Computed values

r2SCAN+D3(BJ) run on AlSeH (P1), on the lattice of GaSeH (remark: doubtful: the differences between the cells may be largely numerical noise or rounding; without LO-TO splitting) finished: maximum zone-center phonon frequency (no LO-TO splitting) = 4360 1/cm
HISS run on K2V2Br5Cl (Amm2) (remark: not the ground state; doubtful) finished: directional harmonic mean hole mass ⟨1/mh*⟩⁻¹ = 4.475 m_0
DFT-LDA run on orthorhombic FeC2 (Pmmn, #59) finished: mean density of states in a window of roughly ±0.4 eV centred on EF = 0.594 states/eV per atom, spin polarisation of the electronic states near the Fermi level = -17.59 %, highest spin moment of any atom = 0.378 μ_B
HSE06 hybrid DFT run on tetragonal Al5RhRu4 (P4/m, #83) finished: calculated energy gap = 0.00 eV
HSEsol run on rhombohedral TiSn2S3Se3 (R3, #146) finished: calculated energy gap = 0.67 eV
HSE06 hybrid DFT run on monoclinic Rb2HOBr (P21/m, #11) finished: calculated energy gap = 4.99 eV
optB88-vdW run on NiPtAl2 (P4/mmm) finished: mean density of states in a window of roughly ±0.2 eV centred on EF = 0.413 states/eV per atom, mean carrier speed at the Fermi energy = 6.770 10⁵ m/s
PET-MAD-S 1.6 (machine-learned potential) run on tetragonal Cd3MgTe4 (I-42m, #121) finished: formation energy from the elements = -0.71 eV/atom